{"formula": "BiAsS3", "sg": "R3m", "xc": "PET-OMAD-S (machine-learned potential)", "remark": "doubtful: it includes the strain energy of another functional's geometry", "E_form [eV/atom]": -0.2}
{"formula": "ScBiTe", "sg": "P4/nmm", "xc": "r²SCAN+SOC", "E_form [eV/atom]": -0.8}
{"formula": "MgZr3C2", "sg": "P6_3/mmc", "xc": "SOGGA", "mean atomic volume [Å^3/atom]": 17}
{"formula": "Cs2ZnSi", "sg": "Cmcm", "xc": "DFT (PBEsol)", "calculated electronic band gap [eV]": 0.5}
{"formula": "TlSe-type In0.5Ga0.5Te", "sg": "I4/mcm", "case": "-3% biaxial strain in the (100) plane, other dimensions held", "xc": "r2SCAN meta-GGA", "calculated electronic band gap [eV]": 0.0}
{"formula": "Ca2RhO4", "sg": "I4/mmm", "xc": "LAK", "mean atomic volume [Å^3/atom]": 13}
{"formula": "MnFeGe2", "sg": "P4/mmm", "case": "on the lattice of MnFeSi2", "xc": "PET-OMat-S (machine-learned potential)", "Voigt–Reuss–Hill shear modulus [GPa]": 116.6, "E_VRH [GPa]": 311.8, "C11 [GPa]": 473.1, "C12 [GPa]": 230.3, "C13 [GPa]": 245.5, "C33 [GPa]": 469.5}
{"formula": "spinel CoFe2O4", "sg": "Fd-3m", "case": "at 1.5 GPa", "xc": "DFT (PBEsol)", "remark": "doubtful", "mean atomic volume [Å^3/atom]": 9}